[HLE16] Cd3MgSeSTe2 (Pm): reciprocal of the direction-averaged inverse hole effective mass = 0.479 m₀
[rev-vdW-DF2] Ru6WNbSi4 (I4/mmm), at 2 GPa: DOS near E_F (about ±0.4 eV) = 0.506 states/eV per atom
[rev-vdW-DF2] C2GeSi7 (Imm2): DOS near E_F (about ±0.2 eV) = 0.049 states/eV per atom
[r²SCAN+D3(BJ)] CsKScBiS4 (P2/m): atomic volume = 26.3 Å³ per atom
[vdW-DF-cx] Zn4CdSe5 (R3m): heat of formation = -0.61 eV/atom
[PET-MAD-S 1.6 (machine-learned potential)] chalcopyrite zinc silicon nitride, +3% biaxial strain in the (110) plane: lowest Γ-point phonon frequency excluding acoustic modes (imaginary reported as negative) = 172.7 1/cm
[PET-OMAD-S (machine-learned potential)] GaAl2PAs2 (Imm2): VRH shear modulus G = 37.62 GPa, E_VRH = 95.88 GPa, polycrystalline Poisson's ratio ν (Hill average) = 0.274, empirical-model Hv = 5.680 GPa, v_L (polycrystal) = 5.614 km/s, shear sound speed (polycrystalline) = 3.131 km/s
[r²SCAN+rVV10] Nb5TaZr2S12 (P1): calculated E_g (direct) = 0.620 eV
[r2SCAN meta-GGA] W4TaTi (Cmmm): heat of formation = -0.08 eV/atom
[MS2] CaHe2TiF6 (Fm-3m) (remark: doubtful: it includes the strain energy of another functional's geometry): heat of formation = -2.85 eV/atom
[DFT (PBEsol)] RhRb3H6 (Fm-3m): calculated electronic band gap = 2.98 eV
[r2SCAN meta-GGA] BaMgIn3 (I-4m2), -0.5% biaxial strain in the (001) plane: strain component in the direction normal to (001) = 0.296 %
[DFT (PBEsol)] InPd2Au3 (P-6m2): atomic volume = 16.8 Å³ per atom
[DFT (PBEsol)] PtAu4 (I4/m), +1.5% biaxial strain in the (100) plane, other dimensions held (remark: without LO-TO splitting): highest phonon wavenumber at q = 0 (without LO–TO splitting) = 134 1/cm
[HSE06 hybrid DFT] AgPt2Hf (P4/mmm): heat of formation = -0.88 eV/atom
[DFT (PBEsol)] ZnBa2O3 (Pnma) (remark: without LO-TO splitting): highest phonon wavenumber at q = 0 (without LO–TO splitting) = 483 1/cm
[DFT (PBEsol)] V2HfO4 (Imma) (remark: without LO-TO splitting): highest phonon wavenumber at q = 0 (without LO–TO splitting) = 671 1/cm
[r2SCAN meta-GGA] Cu2SrTe2 (P-3m1) (remark: without LO-TO splitting): highest phonon wavenumber at q = 0 (without LO–TO splitting) = 146 1/cm
[DFT (PBEsol)] Ca4AsBiO (I4mm) (remark: doubtful): relative permittivity ε_r (electronic contribution, averaged over directions) = 9.147, mean phonon thermal conductivity κ_ph at a temperature of 300 K = 2.815 W/(m K), κ_ph(300 K) perpendicular to the c axis = 3.170 W/(m K), lattice contribution to the c-axis thermal conductivity at 300 K = 2.103 W/(m K), isotropic average of the lattice thermal conductivity tensor at 300 K in the absence of isotopic disorder = 2.833 W/(m K), n_∞ (orientational average) = 3.024
[r²SCAN+SOC] In2GeS (I-42d): calculated E_g (direct) = 0.336 eV
[DFT (PBEsol)] SnRbH (P21/m), on the lattice of KSnH: lowest Γ-point phonon frequency excluding acoustic modes (imaginary reported as negative) = 65.10 1/cm
[HSE06 hybrid DFT] YNaSeTe (R3m): calculated E_g (direct) = 3.066 eV, reciprocal of the direction-averaged inverse hole effective mass = 0.402 m₀
[rVV10] rock-salt LaO (Fm-3m), +3% biaxial strain in the (001) plane: DOS near E_F (about ±0.2 eV) = 0.579 states/eV per atom, average electron speed at the Fermi level = 6.232 10⁵ m/s, strain energy per atom = 23.20 meV atom⁻¹, average in-plane stress (tensile positive) = 6.761 GPa
[DFT (PBEsol)] SnZn2La3 (P4/mmm): lowest Γ-point phonon frequency excluding acoustic modes (imaginary reported as negative) = 55.78 1/cm